Calculations on In4PAs3(11-20) [R-3m] (thickness t = 4.0 Å) with DFT-r2SCAN yield an electronic DOS in a window of about ±0.2 eV centered on the Fermi energy of 0.260 states/eV per atom.
Calculations on Au substituting for Pt (site 1 of 3) in Pt3Ni2CuAl9 [P3m1] (1 in 9) with DFT-r2SCAN yield an electronic DOS in a window of about ±0.4 eV centered on the Fermi energy of 0.188 states/eV per atom.
With PET-OMat-S (machine-learned potential), we obtain for Hf2Zr5TaON7 [P1] (far pair) a binding energy Eb of the defect pair (negative for attraction) of 0.170 eV.
Calculations on Ca2LaCu4Ga2 [C2/m] with vdW-DF-C09 (remark: doubtful: it includes the strain energy of another functional's geometry) yield a formation energy per atom of -0.28 eV per atom.
With DFT-HSE06, we obtain for Zr4AsSe3S2 [C2/m] (remark: doubtful: it includes the strain energy of another functional's geometry) a formation energy per atom of -1.54 eV per atom.
With DFT (LDA), we obtain for a neutral Fe antisite on the Co site (Fe_Co) in Fe4CoAl2 [R-3m] (28-atom host supercell) an electronic DOS in a window of about ±0.4 eV centered on the Fermi energy of 0.927 states/eV per atom, a degree of spin polarisation around EF of -8.96 %, a net spin magnetic moment per cell of 33.83 Bohr magnetons and a largest local magnetic moment (spin contribution) of 2.181 Bohr magnetons.
With BEEF-vdW, we obtain for Ti3C2Si MAX phase an electronic DOS in a window of about ±0.4 eV centered on the Fermi energy of 0.315 states/eV per atom.
Calculations on Ba2CdAsBi [Cmc21] with DFT-r2SCAN (remark: doubtful: the gap is so narrow that the bands may be inverted) yield a harmonic mean of the directional hole effective masses of 0.208 m_e.
Calculations on pyrite-type GeN2 [Pa-3] with revTPSS (remark: doubtful: it includes the strain energy of another functional's geometry) yield a formation energy per atom of 0.19 eV per atom.
With DFT-PBEsol, we obtain for Ta5Ni8(10-11) [R-3m] (thickness t = 4.1 Å) a surface energy per unit area of 2.70 J m-2.
With v2-sregTM, we obtain for the (110) surface of Mg2Rh [I4/mmm] (4.5 Å film) an electronic DOS in a window of about ±0.2 eV centered on the Fermi energy of 0.696 states/eV per atom.
Calculations on an Au dopant on a vanadium site (Au_V) in MAX-phase V2GaC (on 1 of 16 sublattice sites) with optB88-vdW (remark: doubtful: it includes the strain energy of another functional's geometry) yield a ΔE_sub of 3.43 eV.
Calculations on a Si dopant on a Bi site (Si_Bi) in AuBiOS [Cmme] (on 1 of 8 sublattice sites) with DFT-HSE06 yield an electronic DOS in a window of about ±0.4 eV centered on the Fermi energy of 0.089 states/eV per atom.
With DFT-PBEsol, we obtain for the (11-20) surface of In2AlN3 [P-3m1] (6.3 Å film) a surface energy per unit area of 1.66 J m-2.
Calculations on ZnS [Cm] with DFT-PBEsol yield a length of lattice vector a of 6.546 Å, a unit-cell parameter b of 3.780 Å and a lattice parameter c of 15.65 Å.
With r2SCAN+SOC, we obtain for Pd7SiAl8 [Cmmm] (intermediate pair configuration) an electronic DOS in a window of about ±0.4 eV centered on the Fermi energy of 0.252 states/eV per atom.
Calculations on Ti5TaN6 [C2/m] with DFT-PBEsol yield a formation energy per atom of -1.80 eV per atom.
Calculations on a slab model of the (0001) surface of NbNi3 (around 13 Å in thickness) with DFT-r2SCAN yield an electronic DOS in a window of about ±0.2 eV centered on the Fermi energy of 0.457 states/eV per atom.
With PET-OMat-S (machine-learned potential), we obtain for a neutral Sr monovacancy (V_Sr) in Sr2CaZn9 [C2/m] (vs. pure elements, 36 atoms/cell) a formation energy E_f of 0.88 eV.
Calculations on L21 NbCo2Al(110) (thickness t = 6.3 Å) with DFT-PBEsol yield a workfunction of 4.47 eV.
With DFT-PBEsol, we obtain for the (100) surface of Pd2CuAl [I4/mmm] (12.0 Å film) (remark: doubtful) an electronic DOS in a window of about ±0.2 eV centered on the Fermi energy of 0.322 states/eV per atom.
Calculations on a neutral Te monovacancy (V_Te) (site 1 of 2) in Sb3Te2S [P-3m1] (vs. pure elements, 48 atoms/cell) with DFT (LDA) (remark: doubtful: it includes the strain energy of another functional's geometry) yield a formation energy E_f of 2.09 eV.
With DFT-HSE06, we obtain for a neutral In antisite on the Pd site (In_Pd) (site 1 of 2) in Pd3Au12In [P4/mmm] (vs. pure elements, 32 atoms/cell) (remark: doubtful: it includes the strain energy of another functional's geometry) a formation energy E_f of -0.12 eV.
Calculations on a slab model of the (100) surface of ScRhPtIn (about 11 Å thick, with tin in place of the outermost indium) with DFT-r2SCAN yield a workfunction of 4.00 eV.